First-principles data

- α-cristobalite SiO2(101) with 4.9 single silanols per nm², C atom (in C6H19GaHfN3O2; bonded to 3 H and N; one of 6 alike) of the adsorbed product of the step Ga-O-H* + Hf(NMe2)4 → Ga-O-Hf(NMe2)3* + HNMe2 (earlier: GaMe3 binds at O-H and loses Me as CH4, then H2O replaces the grafted group's Me with OH, releasing CH4 (twice)), coverage 0.61 per nm²: HSE06 ΔSCF on r2SCAN+rVV10 geometries (remark: its lab check passed, but had no case like this; the product may have lower forms) binding energy Eb of the carbon 1s level with respect to the vacuum level of the surface without adsorbates (calibrated to one measured line) 291.21 eV
- Ru(0001)-(2×2) with 0.25 ML of O in hcp sites, C atom (bonded to 3 H and Pt, and to Ru of the surface) of intact adsorbed Pt(MeCp)Me3, coverage 0.99 per nm²: r2SCAN ΔSCF on r2SCAN+rVV10 geometries (remark: its lab check passed, but had no case like this; partly dissociated, with a bond stretched by over 18%) C 1s XPS peak position on a Fermi-referenced binding-energy scale calibrated with one measured line 283.70 eV
- hydroxylated monoclinic HfO2(-111) surface (2.3 terminal OH/nm², 2.3 bridging OH/nm²), C atom (bonded to 2 H, N and C; one of 2 alike) of intact adsorbed trimethyl(pyrrolidino)silane, coverage 0.76 per nm²: PBEsol ΔSCF on r2SCAN+rVV10 geometries (remark: its lab check passed, but had no case like this) binding energy Eb of the carbon 1s level with respect to the vacuum level of the surface without adsorbates (calibrated to one measured line) 290.64 eV